Relaxed structures from a DFT study of perovskite BaTiO3 with 1 Zn for Ti and 1 O vacancy in 8 formula units; lowest arrangement found, stress-free

They can include metastable forms, forms that only their symmetry keeps from distorting, and reference structures, such as a clean host or a free molecule. Many lattices were held, and may come from another functional. Learned potentials proposed many of the starting structures, and made any amorphous part.

A crystal, started in the perovskite structure (8 Ba, 23 O, 7 Ti and 1 Zn atoms), loosely relaxed in PBEsol with the lattice free:
39
Lattice="7.9654 0.0028 -0.0031 0.0029 8.0359 -0.0063 -0.0031 -0.0062 7.9553" pbc="T T T"
O 5.913 2.01 -0.004
O 1.941 6.156 0.018
O 1.933 0.099 1.939
Ti 2.014 1.947 1.887
Ti 6.003 2.116 1.869
O 1.933 4.062 1.936
Ti 2.009 5.982 1.931
O 3.936 6.035 1.939
O 7.873 6.038 1.937
Ti 5.977 6.107 1.893
O 5.919 8.016 1.945
O 3.888 2.044 1.954
O 7.878 2.047 1.953
O 5.915 3.998 1.951
Ba 3.97 0.005 3.885
Ba 7.913 0.001 3.873
Ba 3.969 4.086 3.909
Ba 7.935 4.102 3.9
O 5.926 6.018 3.931
O 1.94 6.156 3.853
O 1.918 1.932 4.003
O 5.913 2.003 3.967
Ti 5.991 2.059 5.845
O 5.928 0.003 5.93
O 3.854 1.896 5.937
O 7.941 1.912 5.934
Ti 1.979 2.222 5.887
O 5.932 3.924 5.931
O 1.955 3.968 5.91
Zn 1.957 5.952 5.906
O 4.007 6.096 5.922
O 7.857 6.096 5.921
Ti 5.935 6.156 5.862
O 1.918 1.939 7.877
Ba 3.971 4.082 7.886
Ba 7.932 4.1 7.886
O 5.925 6.013 7.941
Ba 3.983 8.026 7.916
Ba 7.908 8.026 7.92

A crystal, started in the perovskite structure (Ba8Ti7ZnO23), relaxed in PBEsol with the lattice free:
{"group": "Cm", "cell": {"a": 11.251, "b": 11.244, "c": 8.053, "beta": 90.08}, "sites": [["Ba", "2a", 0.0029, 0, 0.0087], ["Ba", "2a", 0.4957, 0, 0.0059], ["Ba", "2a", 0.4982, 0, 0.4984], ["Ba", "2a", 0.4993, 0.5, 0.497], ["Ba", "4b", 0.2485, 0.2461, 0.0074], ["Ba", "4b", 0.2486, 0.2493, 0.4977], ["O", "2a", 0.2499, 0.5, 0.508], ["O", "2a", 0.252, 0, 0.991], ["O", "2a", 0.2524, 0, 0.495], ["O", "4b", 0.0014, 0.2492, 0.99], ["O", "4b", 0.0014, 0.2491, 0.4961], ["O", "4b", 0.1216, 0.3701, 0.2377], ["O", "4b", 0.1287, 0.1225, 0.2487], ["O", "4b", 0.1291, 0.1236, 0.7448], ["O", "4b", 0.1322, 0.3783, 0.7627], ["O", "4b", 0.3756, 0.3782, 0.761], ["O", "4b", 0.3759, 0.1246, 0.2487], ["O", "4b", 0.3797, 0.1271, 0.7453], ["O", "4b", 0.3803, 0.3711, 0.2376], ["Ti", "2a", 0.2421, 0, 0.7567], ["Ti", "2a", 0.2463, 0, 0.262], ["Ti", "2a", 0.2474, 0.5, 0.7255], ["Ti", "4b", 0.4936, 0.2493, 0.7628], ["Ti", "4b", 0.4975, 0.2472, 0.2602], ["Zn", "2a", 0.2496, 0.5, 0.2615]]}

A crystal, started in the perovskite structure (Ba8Ti7ZnO23), relaxed in r2SCAN+rVV10 with the lattice free:
{"group": "Cm", "cell": {"a": 11.288, "b": 11.279, "c": 8.094, "beta": 90.1}, "sites": [["Ba", "2a", 0.0024, 0, 0.0087], ["Ba", "2a", 0.4963, 0, 0.0059], ["Ba", "2a", 0.4984, 0, 0.4986], ["Ba", "2a", 0.4992, 0.5, 0.497], ["Ba", "4b", 0.2486, 0.2466, 0.0074], ["Ba", "4b", 0.2486, 0.2494, 0.4977], ["O", "2a", 0.2498, 0.5, 0.5084], ["O", "2a", 0.2519, 0, 0.9898], ["O", "2a", 0.2523, 0, 0.4941], ["O", "4b", 0.0013, 0.2492, 0.9888], ["O", "4b", 0.0014, 0.2492, 0.4952], ["O", "4b", 0.1215, 0.37, 0.2385], ["O", "4b", 0.1291, 0.1222, 0.2486], ["O", "4b", 0.1292, 0.1233, 0.745], ["O", "4b", 0.1323, 0.3786, 0.7621], ["O", "4b", 0.3755, 0.3781, 0.7603], ["O", "4b", 0.3762, 0.1248, 0.2487], ["O", "4b", 0.3799, 0.1275, 0.7454], ["O", "4b", 0.3805, 0.371, 0.2384], ["Ti", "2a", 0.2415, 0, 0.7576], ["Ti", "2a", 0.2458, 0, 0.2629], ["Ti", "2a", 0.2473, 0.5, 0.7248], ["Ti", "4b", 0.4933, 0.2492, 0.7633], ["Ti", "4b", 0.4972, 0.2468, 0.2612], ["Zn", "2a", 0.2497, 0.5, 0.2623]]}

A crystal, started in the perovskite structure (Ba8Ti7ZnO23), relaxed in LDA with the lattice free:
{"group": "Cm", "cell": {"a": 11.142, "b": 11.139, "c": 7.952, "beta": 90.03}, "sites": [["Ba", "2a", 0.0001, 0, 0.4968], ["Ba", "2a", 0.0032, 0, 0.0067], ["Ba", "2a", 0.4961, 0, 0.0057], ["Ba", "2a", 0.499, 0, 0.4974], ["Ba", "4b", 0.2494, 0.2463, 0.0062], ["Ba", "4b", 0.2495, 0.2494, 0.4971], ["O", "2a", 0.2502, 0.5, 0.5075], ["O", "2a", 0.2514, 0, 0.9938], ["O", "2a", 0.2517, 0, 0.4966], ["O", "4b", 0.0011, 0.2494, 0.992], ["O", "4b", 0.0011, 0.2493, 0.4985], ["O", "4b", 0.1215, 0.3708, 0.2383], ["O", "4b", 0.1273, 0.1233, 0.2492], ["O", "4b", 0.1278, 0.1241, 0.7458], ["O", "4b", 0.13, 0.3779, 0.7624], ["O", "4b", 0.3739, 0.3782, 0.7617], ["O", "4b", 0.3749, 0.1242, 0.2492], ["O", "4b", 0.3781, 0.1263, 0.7461], ["O", "4b", 0.3795, 0.3712, 0.2382], ["Ti", "2a", 0.2444, 0, 0.7544], ["Ti", "2a", 0.2488, 0, 0.259], ["Ti", "2a", 0.2493, 0.5, 0.7262], ["Ti", "4b", 0.4965, 0.2483, 0.7605], ["Ti", "4b", 0.4993, 0.249, 0.2576], ["Zn", "2a", 0.25, 0.5, 0.2611]]}
